Computed values

rev-vdW-DF2 predicts that the reaction C2H6* → 2 CH3* on Sc/Si-terminated ScSi(010) (axes c < a < b) (remark: this method missed its lab check) has an activation barrier from the adsorbed reactant of 2.14 eV and an energy of the transition state relative to the gas-phase reactant of 1.77 eV.
DFT-r2SCAN predicts that an In atom (bonded to 6 O; to 5 O without the defect; 3.56 Å from the defect) at an O vacancy holding one H (charge +1; as H on metal; the missing O was bonded to 3 In and 1 Zn; nearest metals In at 2.0 Å, In at 2.3 Å, Zn at 2.6 Å, In at 2.7 Å and In at 3.6 Å) in amorphous In-Zn oxide (In:Zn = 1:3) (remark: such values missed their lab check, which had only other elements; a learned potential made the glass) has a quadrupole coupling C_Q of ¹¹⁵In of -218 MHz and a field-gradient asymmetry η of 0.86.
DFT-r2SCAN predicts that an O atom (bonded to 2 Ga and 1 Zn; 2.53 Å from the defect) at an O vacancy holding two H (charge 0; as two H on metals; the missing O was bonded to 2 Ga and 1 Zn; nearest metals Ga at 1.8 Å, Ga at 1.9 Å, Zn at 2.4 Å, Zn at 2.6 Å and Ga at 3.4 Å) in amorphous Ga-Zn oxide (Ga:Zn = 1:1) (remark: not checked against measurements; a learned potential made the glass; includes a lasting rearrangement of the glass; with the core hole its sign may differ) has an initial-state O 1s binding-energy shift (relative to its element's mean in the defect-free film) of 0.04 eV and an initial-state O 1s binding-energy shift (relative to the same atom without the defect) of -0.03 eV.
RPBE//rev-vdW-DF2 gives the elementary step N2O(ad) → NO(ad) + N(ad) on acac-modified Ru(0001) (ligand density 2.5 nm⁻²) (1.59 nm² cell, acac: acetylacetonate) (remark: the top lies below the separated reactants or products) an activation barrier from the adsorbed reactant of -0.09 eV, a reverse activation barrier from the separately adsorbed products of 1.87 eV and an energy of the transition state relative to the gas-phase reactant of -0.23 eV.
HSE06-D3//r²SCAN+rVV10 predicts that EtOH adsorbed on GaN(10-10), with one NH2 on each top Ga and one H on each top N (molecularly adsorbed at 1.01 per nm²) (remark: not checked against measurements) has an adsorption energy (negative if bound) of -0.69 eV.
r²SCAN on HSE06 geometries predicts that C on N's site next to Ca on Al's site in wurtzite AlN (space group P63mc) (charge -1, spin 1/2, about C3v symmetry, nucleus: Al with 4 N at 1.90 to 1.93 Å, 2.67 Å from the atom with the most spin) (remark: the isotropic part lacks core polarization) has an isotropic ²⁷Al hyperfine coupling a of -12.8 MHz and an axial ²⁷Al hyperfine coupling b (A∥ = a + 2b) of 0.91 MHz.
DFT-HSE06 gives N on O's site next to W on In's site in InGaZnO4 (space group P2/m) (Ga and Zn ordered in rows, charge +1, spin 1/2, on the In site with 6 O at a mean 2.19 Å and the O site with 1 Ga and 3 In at a mean 2.15 Å, about Cs symmetry, nucleus: Ga with 4 O at 1.88 to 2.08 Å and 1 N at 2.04 Å, 3.48 Å from the atom with the most spin) (remark: sensitive to the k-mesh; rough, as it's sensitive to the k-mesh; the isotropic part lacks core polarization) an isotropic ⁶⁹Ga hyperfine coupling a of 2.80 MHz and an axial ⁶⁹Ga hyperfine coupling b (A∥ = a + 2b) of -0.62 MHz.
harmonic transition-state theory on rev-vdW-DF2 gives the reaction Hf(CH3O)(MeCp)2* → Hf(MeCp)2* + CH3O* on Si-terminated HfSi(210) (axes b < c < a) (remark: this method missed its lab check on barriers) a log10 of the forward rate constant in s⁻¹ (200 °C) of 0.6, a log10 of the forward rate constant in s⁻¹ (300 °C) of 2.8, a log10 of the forward rate constant in s⁻¹ (400 °C) of 4.4 and a log10 of the backward rate constant in s⁻¹ (300 °C, per site at unit coverages) of 8.4.